First-principles data

formula, symmetry, case, functional, remark, result
elementary step PF₂O* + * → PFO* + F* on Rh(100), -, -, optB88-vdW//rev-vdW-DF2, the same calculation in rev-vdW-DF2 missed its lab check, barrier height from the adsorbed reactant to the transition state 0.95 eV
P-site-doped AlP (F-43m) with 3.8×10²⁰ Te atoms per cm³ (1.56% of that sublattice), -, "periodic charge-neutral doping, pristine r2SCAN lattice constants, SOC not included", r²SCAN, the same calculation in HSE06 missed its lab check, Fermi level position above the VBM 2.140 eV; m*_opt (electrons) 0.383 m0; unscreened plasma energy ħω_p 1.17 eV
"GaN(10-10), with one NH2 on each top Ga and one H on each top N", -, "etch step *Ga + *NH2 + HF(g) → *Ga-F + NH3(g) (HF turning NH2 into NH3; once the site has reacted with 1 HF), 0.99 nm² cell", r²SCAN+rVV10, not checked against measurements; a barrierless path may exist; a higher saddle may lie on the way; a lower path may exist; the saddle covers only a later part of the step; the saddle may be that of another motion, "activation barrier with respect to the path's initial configuration 1.24 eV; energy of the transition state with respect to the infinitely separated reactants 0.48 eV; maximum energy increase from any state to any later state along the reaction path, counting desorption 1.24 eV"
monoclinic ZrO2, P21/c, "Ag on Zr's site, net spin 1 μB at charge 0 and 0 μB at charge -1", HISS, one charge is never the lowest (negative U); the same atoms are lower as another defect; such values missed their lab check, free-to-bound emission linewidth at 0 K (electron capture in charge state 0) 0.62 eV
zinc-blende ZnSe, F-43m, "interstitial H, charge +1", r²SCAN, -, Bader partial charge q on one selenium atom lying 1.5 Å from the defect center -0.30 e; Bader partial charge q on one zinc atom lying 2.1 Å from the defect center 0.76 e; ⟨q_Bader⟩ over 3 Zn atoms at 3.2 Å from the defect centre 0.80 e; Bader partial charge q on one selenium atom lying 3.2 Å from the defect center -0.79 e; ⟨q_Bader⟩ over 2 Se atoms at 3.3 Å from the defect centre -0.79 e; ⟨q_Bader⟩ over 6 Se atoms at 4.2 Å from the defect centre -0.80 e
m-hafnium(IV) oxide, -, "pair made of a substitutional Ca impurity at the Hf site and a substitutional N impurity at the O site, lowest formation energy configuration for each q", r²SCAN, the supercell may bias an open shell's anisotropy; not checked against measurements, "sensitivity of the defect formation energy to biaxial tensile strain in the (001) plane, charge state +1, electron chemical potential at the VBM -170 meV/%; dE^f/dε under [100] uniaxial tension, charge state +1, EF = EV -80 meV/%"
rutile (titanium(IV) oxide), -, "Ti-site vacancy, spin-polarized, total moment 1 μB at charge state -1 and 0 μB at charge state -2, not the lowest-energy structure but a metastable one at charge state -2", r²SCAN, one charge is never the lowest (negative U); depends on the cell's size; such values missed their lab check, "effective harmonic phonon energy of the q = -1 potential energy curve in the -1/-2 configuration coordinate diagram 32 meV; Franck–Condon shift dFC in charge state -2, from the geometry of charge state -1 1.29 eV; mean number of phonons emitted (Huang–Rhys factor) on relaxing in charge state -2 from the charge -1 geometry 30; effective harmonic phonon energy of the q = -2 potential energy curve in the -1/-2 configuration coordinate diagram 38 meV"
aluminium nitride, -, "pair made of a substitutional Be impurity at the Al site and a H interstitial, charge -1, spin 1/2, about Cs symmetry, nucleus: Al with 4 N at 1.87 to 1.91 Å, 3.86 Å from the atom with the most spin, mean of 2 alike", DD-PBE0 on HSE06 geometries, this charge is never the stable one; the isotropic part lacks core polarization, a_iso(²⁷Al) 45.2 MHz; ²⁷Al dipolar hyperfine coupling b (A∥ = a_iso + 2b) 3.66 MHz
"indium zinc oxide (amorphous, 5 In per 1 Zn)", -, "O atom (neighbours In at 2.07 Å (which has 5 O), In at 2.07 Å (6 O), In at 2.26 Å (6 O), In at 2.48 Å (6 O); 2.74 Å from the defect) at an O vacancy (charge +2; the missing O was bonded to 1 In and 2 Zn; nearest metals In at 2.2 Å, Zn at 2.3 Å, Zn at 2.5 Å, In at 3.2 Å and In at 3.7 Å)", LAK ΔSCF on r²SCAN geometries, "not checked against measurements; a learned potential made the glass; without the cell's charged background, about 0.2 eV higher per unit of positive charge", XPS chemical shift ΔEb of the O 1s level relative to its mean in the defect-free film 0.26 eV
4H-SiC, P63mc, "P on C's site next to P on Si's site, on the hexagonal site of C and the quasi-cubic site of Si, net spin 1 μB at charge +1 and 0 μB at charge 0", DD-r²SCAN, "one charge is never the lowest (negative U); from an extrapolated curve; such barriers missed their lab check, and real ones can be far lower", "classical barrier to electron trapping by the defect in charge state +1, from configuration-coordinate curves 0.04 eV; classical hole-capture energy barrier from the crossing of the configuration-coordinate curves, initial charge 0 1.16 eV"
the gas-phase protolysis Ta(N(CH3)2)5 + CH3CH(CH3)OH → Ta(CH3CH(CH3)O)(N(CH3)2)4 + HN(CH3)2, -, -, ωB97X-D3(BJ), -, "length of the reacting Ta–N bond in the first reactant 2.02 Å; MBO(Ta–N) for the reacting bond in the first reactant 1.10; Hirshfeld charge of Ta in the first reactant 0.73 e; H–O bond length (reacting bond, second reactant) 0.96 Å; Mayer bond index for the H-O bond that reacts in the second reactant 0.98"
HfO₂/SiO₂ on (001) Si₀.₇₅Ge₀.₂₅ coherently strained to silicon, -, O atom (bonded to 2 Si at 1.65 to 1.66 Å with an angle of 144°; 3.3 Å from the defect's centre; 2.8 Å into the amorphous SiO2 from the SiO2/HfO2 interface nearest the channel's lower face) at a Si dangling bond (backed by two Ge and one Si) with added S (charge -1; 0.2 Å into the Si0.75Ge0.25 from the Si0.75Ge0.25/SiO2 interface at the channel's lower face) in a stack, HSE06 ΔSCF, atoms' shifts narrowly missed their lab check; one small model of the interface; the alloy is an ordered stand-in, XPS binding-energy shift of O 1s from the same atom's defect-free value -0.56 eV
MoF₅* + Si* → MoF₄* + SiF* on Mo(110) (10.7 Si/nm² precoverage), -, simulation cell of 1.12 nm² in the surface plane, optB88-vdW//rev-vdW-DF2, "the same calculation in rev-vdW-DF2 missed its lab check on clean surfaces' barriers; a ligand has nearly left the adsorbed molecule; an adsorbed state may be short-lived; the surface itself rearranges; the path may rise further; only an estimate, as no saddle converged", "ETS − EIS, with the reactants adsorbed separately as the initial state 1.13 eV"
"In-Ga-Zn oxide (amorphous, 1:4:1 metal atomic ratio)", -, "O atom (bonded to 1 In and 2 Ga; 2.97 Å from the defect) at an O vacancy (charge 0; the missing O was bonded to 3 Ga; nearest metals Ga at 1.5 Å, Ga at 1.7 Å, Ga at 2.5 Å, Ga at 3.3 Å and Ga at 3.5 Å)", r²SCAN, not checked against measurements; a learned potential made the glass; with the core hole its sign may differ, "O 1s binding energy shift in the initial-state approximation, relative to the O mean in the pristine film -0.37 eV; initial-state ΔBE(O 1s) vs. the same atom without the defect 0.04 eV"
polar orthorhombic Hf₀.₅Zr₀.₅O₂ (No. 29) with 3.12% of the anions replaced by N and 1.56% of the O sites vacant to balance charge, -, "(111) layer, -2% biaxial strain, one quasi-random Hf₁₆Zr₁₆O₆₁N₂ structure, lowest polarization-inversion path found with no constraint on the path, 32 formula units", r²SCAN, not checked against measurements, "transition-state energy for polarization switching, relative to the initial polar state 32.4 meV per formula unit"
"In-Ga-Zn oxide (amorphous, 2:3:1 metal atomic ratio)", -, "Ga atom (with a share of the trapped electrons; neighbours O at 1.86, 1.92, 2.01 and 2.35 Å; nearest metal In at 2.76 Å; 3.54 Å from the defect) at an O vacancy holding one H (charge -1; as H on metal; the missing O was bonded to 2 In, 1 Ga and 1 Zn; nearest metals In at 2.1 Å, Zn at 2.1 Å, Ga at 2.3 Å, In at 2.9 Å and Ga at 3.4 Å)", LAK on r²SCAN geometries, "such values missed their lab check; a learned potential made the glass; it may ionize in a larger cell; metals trap two of the electrons, and in HSE06 such forms are almost never as stable as charge +1", gallium-71 quadrupolar coupling C_Q -10.1 MHz; quadrupolar asymmetry 0.67
reaction Si2H6* → 2 SiH3* on Si-terminated CoSi2(111) precovered with 1.3 iPr-amd per nm², -, "1.49 nm² cell, iPr-amd: N,N'-diisopropylacetamidinate", rev-vdW-DF2, this method missed its lab check on clean surfaces' barriers, barrier height from the adsorbed reactant to the transition state 1.04 eV; reverse activation energy relative to the separately adsorbed products 2.26 eV; energy of the activated complex relative to the reactant in the gas phase 0.71 eV
"indium zinc oxide (amorphous, 2 In per 1 Zn)", -, "Zn atom (with a share of the trapped electrons; neighbours O at 1.98, 1.98 and 2.18 Å; nearest metal In at 2.58 Å; 1.77 Å from the defect) at an O vacancy (charge 0; the missing O was bonded to 3 In and 1 Zn; nearest metals Zn at 1.8 Å, In at 1.8 Å, In at 2.5 Å, In at 2.7 Å and Zn at 3.8 Å)", HSE06 ΔSCF on r²SCAN geometries, not checked against measurements; a learned potential made the glass, XPS chemical shift ΔEb of the Zn 2p level relative to its mean in the defect-free film 0.05 eV
titanium(IV) carbide, Fm3̄m, interstitial Ge diffusion, r²SCAN, -, Bader charge on Ge at the saddle point 0.67 e; Ge magnetic moment at the saddle point 0 μ_B; relaxation volume at the saddle point 22.5 Å3; minimum Ge-C distance at the transition state 1.80 Å; minimum Ge-Ti distance at the transition state 2.14 Å
bare wurtzite ZnO(10-10), -, "recoil ejection of O from the surface, kick 25° from the outward normal at a random open azimuth to the O atom, which has 3 O-Zn bonds to the surface and is outermost, 1.34 nm² cell at 0 K", RPBE on r²SCAN geometries, not checked against measurements, energy to remove a neutral O atom to infinity without relaxation 5.47 eV
"initially bare ZrN(100), after adsorbing 2.4 Cl per nm²", -, 0.84 nm² cell, rev-vdW-DF2//r²SCAN+rVV10, -, E_vac − EF 4.76 eV; Δφ vs. the unmodified surface 2.03 eV
otherwise H-covered 2×1 surface of diamond(001), -, "reaction Br* + H* → HBr(g) (recombinative desorption) at the two atoms of one dimer (C-Br and C-H), 1.01 nm² slab cell", HSE06-D3(BJ)//r²SCAN+rVV10, r2SCAN+rVV10 missed its lab check on barriers; a higher saddle may lie on the way; a lower path may exist; the products lie above the transition state; the saddle covers only part of the step; the saddle may be that of another motion; the surface rearranged as it relaxed, "forward activation energy 2.98 eV; energetic span δE, max(Ej − Ei) with state j after state i, desorption included 3.40 eV"
tungsten silicide, I4/mmm, "nitrogen trapped by the silicon vacancy, N coordination: 1 Si + 4 W, incl. E_f of the Si vacancy, μ_N from N₂(g), μ_Si from elemental Si", RPBE on rescaled r²SCAN geometries, not checked against measurements; vacancy energies converge slowly with the cell's size in this crystal, solution energy without ZPE correction 3.54 eV; energy of dissolution (r2SCAN ZPVE included) 3.56 eV
(011̄2) InF₃ surface, -, "reaction In* + NMe3(g) → In(NMe3)* at a top In atom (originally bonded to 6 F), lateral cell area of 1.17 nm²", rev-vdW-DF2//r²SCAN+rVV10, not checked against measurements; a state may be metastable, ΔE_rxn for the ligand-uptake step -1.14 eV
interstitial H near the pseudomorphic In₀.₅Ga₀.₅P/GaAs(001) interface, -, "distance from interface 1 4.2 Å into GaAs, charge +1 structure bonded to 1 As + 1 Ga, charge -1 structure bonded to 1 Ga", r²SCAN, one site in one model; a metastable level in HSE06; the same calculation in HSE06 missed its lab check, "Et − Ev (0/-1), GaAs 0.26 eV"
interstitial oxygen near the interface between amorphous SiO₂ and amorphous InGaZnO₄ in model 2, -, "6.3 Å into the amorphous InGaZnO4 from interface 2, bonded to 1 Ga + 1 In + 1 Zn at charge +2, bonded to 1 Ga + 1 In + 1 Zn at charge -2", HSE06, one site in one model; the defect moves or rebonds away from this site; its depth differs with its charge; this method missed its lab check, effective Hubbard correlation energy U of the defect at charge 0 1.04 eV
magnesium monoxide, -, "substitutional Zr impurity at the Mg site, defect charge +1, spin magnetic moment 1 μB", PBEsol, sensitive to a small gap between the defect's levels, Zr self-force constant along the softest principal axis 22.1 eV/Å²; intermediate principal value of the onsite force-constant tensor Φii of the zirconium atom 24.3 eV/Å²; on-site force constant of Zr along the stiffest direction 24.3 eV/Å²
BN, F-43m, "C on B's site next to S on N's site, in its lowest form at each charge", DD-r²SCAN, not checked against measurements, "lowest principal elastic dipole moment at charge +1 and EF = Ev (positive sign: defect expands the lattice) 19.8 eV; intermediate principal value of the elastic dipole tensor (positive = expansive) for charge state +1, Fermi level at the VBM 19.8 eV; P1 in the +1 charge state for EF = Ev (elastic dipole principal values ordered P1 ≥ P2 ≥ P3, positive for dilatation of the crystal) 32.7 eV"
CoCp2 adsorbed on bare Ta(110), -, "molecular adsorption, coverage 0.81 nm⁻²", rev-vdW-DF2, "partly dissociated, with a bond stretched by over 18%; at best metastable, as a reacted form is lower in r2SCAN+rVV10", shortest bond length between an Co atom of the adsorbate and an Ta atom of the surface 2.40 Å
monoclinic gallium sesquioxide, -, "substitutional Ti impurity at the Ga site, 6-fold O-coordinated Ga site, mean distance 2.00 Å, total magnetic moment 0 μB for q = +1 and 1 μB for q = 0", HISS, the host also self-traps holes; such values missed their lab check, "vertical photoluminescence energy for hole capture at charge 0 2.57 eV; vertical valence-band-to-defect transition energy, initial charge +1 4.94 eV"
borophosphosilicate glass with three B and two P to 14 Si (modelled as Si28B6P4O75), -, "reaction Si-O + CH3OH → Si-OCH3 + H-O of one molecule with one Si-O bond, at one 1.62 Å bond picked as typical, with the attacked Si bonded to 4 O, and the leaving O to 2 Si at an angle of 143° to the bond", PBE0-D3(BJ) on r²SCAN+rVV10 geometries, "barely checked against measurements; the glass is a bond-switching model; probably about 0.2 eV too low, to judge by coupled cluster on molecules", transition-state energy relative to the gas-phase molecule and pristine glass 1.64 eV; barrier to reaction from the molecule's energetically most favourable state beside the bond 1.51 eV
α-cristobalite SiO₂(101) at a hydroxyl coverage of 4.9 nm⁻² (one OH per silanol Si), -, "reaction O-H* + GeCl4 + NMe3 → O-GeCl3* + NMe3·HCl (first ligand exchange), periodic cell with a 1.63 nm² cross section", transition-state theory on rev-vdW-DF2//r²SCAN+rVV10, r2SCAN+rVV10 missed its lab check on barriers; the products lie above the transition state, base-10 logarithm of the forward reaction rate constant (s⁻¹) from the adsorbed complex at 100 °C 3.2; base-10 logarithm of the forward reaction rate constant (s⁻¹) from the adsorbed complex at 200 °C 5.0; base-10 logarithm of the forward reaction rate constant (s⁻¹) from the adsorbed complex at 300 °C 6.1; base-10 logarithm of the forward reaction rate constant (s⁻¹) from the adsorbed complex at 400 °C 6.9